Q: What does r2SCAN give for tetragonal TiRh (+3% uniaxial strain along [001], other dimensions held)?
A: The mean nearest-neighbour distance is 2.721 Å, the shortest Rh–X distance (X in the first shell) is 2.721 Å and the longest center-to-vertex distance in the Rh coordination polyhedron is 2.950 Å.

Task: estimate the r2SCAN result for NbAlF3 (space group Pm-3m) (on the lattice of NbGaF3).
Answer: mean nearest-neighbour distance 2.295 Å and average Al-site bond length (12 nearest neighbors) 2.997 Å

Task: estimate the r2SCAN result for GaAlPSb (space group Pmc21) (on the lattice of GaAlAsSb).
Answer: mean nearest-neighbour distance 2.493 Å and average P-site bond length (4 nearest neighbors) 2.452 Å

Task: estimate the HSE06 result for hexagonal diamond Si (space group P63/mmc) (+2.25% shear strain between [0001] and [1-100]).
Answer: mean nearest-neighbour distance 2.346 Å, shortest Si–X distance (X in the first shell) 2.344 Å and longest center-to-vertex distance in the Si coordination polyhedron 2.369 Å

Q: What does r2SCAN give for Ca$_2$SnMg$_2$Se$_5$ (space group I4mm) (on the lattice of Pb2SnMg2Se5)?
A: The mean nearest-neighbour distance is 2.801 Å and the average Ca-site bond length (6 nearest neighbors) is 2.991 Å.

Q: What does PBEsol give for HfSiO$_4$ (space group Cmmm) (on the lattice of TiSiO4)?
A: The mean nearest-neighbour distance is 1.786 Å and the average Hf-site bond length (6 nearest neighbors) is 1.989 Å.

Task: estimate the r2SCAN result for CdSn$_4$S$_2$Te$_3$ (space group I4/mmm) (on the lattice of PbSn4S2Te3).
Answer: mean nearest-neighbour distance 2.946 Å and average Cd-site bond length (6 nearest neighbors) 3.121 Å

Task: estimate the r2SCAN result for Nb$_5$Mo (space group P4/mmm) (+5.4% shear strain between [001] and [110]).
Answer: mean nearest-neighbour distance 2.739 Å, shortest Mo–X distance (X in the first shell) 2.725 Å and longest center-to-vertex distance in the Mo coordination polyhedron 2.862 Å

Task: estimate the HSE06 result for orthorhombic inverse perovskite Ca$_3$SiO (space group Pnma) (-2.25% uniaxial strain along [100], other dimensions held).
Answer: mean nearest-neighbour distance 2.494 Å, shortest Si–X distance (X in the first shell) 3.092 Å and longest center-to-vertex distance in the Si coordination polyhedron 3.582 Å

Q: What does r²SCAN+D3(BJ) give for AuGaSeTe (space group P-6m2) (on the lattice of InGaSeTe)?
A: The mean nearest-neighbour distance is 2.549 Å and the average Au-site bond length (4 nearest neighbors) is 2.645 Å.

Q: What does r2SCAN give for W$_2$AlC (space group P6$_3$/mmc) (+3.38% shear strain between [11-20] and [0001])?
A: The mean nearest-neighbour distance is 2.266 Å, the shortest Al–X distance (X in the first shell) is 2.725 Å and the longest center-to-vertex distance in the Al coordination polyhedron is 2.983 Å.

Task: estimate the r²SCAN+rVV10 result for Ti$_2$SnS$_3$Se$_3$ (space group P3m1) (-1.5% uniaxial strain along [1-100], other dimensions held).
Answer: mean nearest-neighbour distance 2.514 Å, shortest Se–X distance (X in the first shell) 2.542 Å and longest center-to-vertex distance in the Se coordination polyhedron 2.582 Å

Q: What does PBEsol give for W4AuGeC2 (space group P-6m2) (on the lattice of Cr4AuGeC2)?
A: The mean nearest-neighbour distance is 2.153 Å and the average W-site bond length (3 nearest neighbors) is 2.018 Å.

Task: estimate the PBEsol result for thortveitite-type Co$_2$P$_2$O$_7$ (spins up-up-down).
Answer: mean nearest-neighbour distance 1.622 Å

Task: estimate the PBEsol result for Pb$_2$Hg$_2$ZnTe$_5$ (space group I$\bar{4}$m2) (on the lattice of Cd2Hg2ZnTe5).
Answer: mean nearest-neighbour distance 2.720 Å and average Pb-site bond length (4 nearest neighbors) 2.975 Å

Q: What does PBEsol give for Zr5Au4Co (space group P4/mmm) (on the lattice of Zr5Rh4Co)?
A: The mean nearest-neighbour distance is 2.779 Å and the average distance from the Au site to the atoms in its nearest-neighbour shell is 2.939 Å.

Task: estimate the PBEsol result for ε-Co (space group P4$_1$32) (-3.6% biaxial strain in the (001) plane, other dimensions held).
Answer: mean nearest-neighbour distance 2.268 Å, shortest Co–X distance (X in the first shell) 2.193 Å and longest center-to-vertex distance in the Co coordination polyhedron 2.541 Å

Task: estimate the r2SCAN result for HfZrN2 (space group C2/m) (+1% biaxial strain in the (001) plane, other dimensions held).
Answer: mean nearest-neighbour distance 2.257 Å, shortest N–X distance (X in the first shell) 2.228 Å and longest center-to-vertex distance in the N coordination polyhedron 2.346 Å

Task: estimate the HSE06+D3 result for MoS$_2$ (space group P$\bar{6}$m2) (+3% biaxial strain in the (0001) plane, other dimensions held).
Answer: mean nearest-neighbour distance 2.404 Å, shortest Mo–X distance (X in the first shell) 2.404 Å and longest center-to-vertex distance in the Mo coordination polyhedron 2.405 Å

Q: What does r2SCAN give for Pd5ZnBi (space group P4/mmm) (+3% biaxial strain in the (001) plane, other dimensions held)?
A: The mean nearest-neighbour distance is 2.775 Å, the shortest Zn–X distance (X in the first shell) is 2.765 Å and the longest center-to-vertex distance in the Zn coordination polyhedron is 2.874 Å.

Task: estimate the PBEsol result for CsH (space group Pm-3m) (+3% biaxial strain in the (111) plane, other dimensions held).
Answer: mean nearest-neighbour distance 3.230 Å, shortest H–X distance (X in the first shell) 3.230 Å and longest center-to-vertex distance in the H coordination polyhedron 3.317 Å

Q: What does r2SCAN give for Zr3MoRu2Si3 (space group Amm2) (-1.5% uniaxial strain along [001], other dimensions held)?
A: The mean nearest-neighbour distance is 2.570 Å, the shortest Si–X distance (X in the first shell) is 2.433 Å and the longest center-to-vertex distance in the Si coordination polyhedron is 2.813 Å.

Task: estimate the r²SCAN+rVV10 result for MnPdSeS$_3$ (space group Cm) (+1.6% uniaxial strain along [010], other dimensions held).
Answer: mean nearest-neighbour distance 2.376 Å, shortest Pd–X distance (X in the first shell) 2.396 Å and longest center-to-vertex distance in the Pd coordination polyhedron 2.499 Å

Q: What does HSE06 give for KAg$_3$ZrSe$_2$S$_2$ (space group Cmm2) (+3% biaxial strain in the (001) plane, other dimensions held)?
A: The mean nearest-neighbour distance is 2.608 Å, the shortest Se–X distance (X in the first shell) is 2.544 Å and the longest center-to-vertex distance in the Se coordination polyhedron is 2.803 Å.

Task: estimate the r2SCAN result for LaRuPb (space group P4/nmm) (on the lattice of LaRuGe).
Answer: mean nearest-neighbour distance 2.806 Å and average Pb-site bond length (4 nearest neighbors) 2.681 Å

Q: What does r2SCAN give for Nb$_2$Mn$_3$Al (space group P4/mmm) (on the lattice of V2Mn3Al)?
A: The mean nearest-neighbour distance is 2.604 Å and the average Nb-site bond length (8 nearest neighbors) is 2.644 Å.

Task: estimate the r2SCAN result for AgSbTe2 (space group Amm2) (on the lattice of AuSbTe2).
Answer: mean nearest-neighbour distance 2.901 Å and average Ag-site bond length (6 nearest neighbors) 2.915 Å

Q: What does PBEsol give for Bi2Te3 (space group Fdd2) (+2% biaxial strain in the (100) plane, other dimensions held)?
A: The mean nearest-neighbour distance is 3.040 Å, the shortest Bi–X distance (X in the first shell) is 3.002 Å and the longest center-to-vertex distance in the Bi coordination polyhedron is 3.360 Å.

Q: What does r²SCAN+D3(BJ) give for 3R-TaS$_2$ (space group R3m) (+1% uniaxial strain along [1-100], other dimensions held)?
A: The mean nearest-neighbour distance is 2.468 Å, the shortest S–X distance (X in the first shell) is 2.467 Å and the longest center-to-vertex distance in the S coordination polyhedron is 2.477 Å.

Q: What does PBEsol give for Cu$_4$Al (space group R$\bar{3}$m) (+3.6% shear strain between [0001] and [11-20])?
A: The mean nearest-neighbour distance is 2.493 Å, the shortest Cu–X distance (X in the first shell) is 2.477 Å and the longest center-to-vertex distance in the Cu coordination polyhedron is 2.613 Å.

Task: estimate the r2SCAN result for PbGeSi (space group P$\bar{3}$m1) (+2.4% biaxial strain in the (0001) plane, other dimensions held).
Answer: mean nearest-neighbour distance 2.532 Å, shortest Pb–X distance (X in the first shell) 2.833 Å and longest center-to-vertex distance in the Pb coordination polyhedron 2.833 Å

Task: estimate the r2SCAN result for YTi$_2$B$_2$ (space group I4/mmm) (on the lattice of LaTi2B2).
Answer: mean nearest-neighbour distance 2.494 Å and average Y-site bond length (16 nearest neighbors) 3.294 Å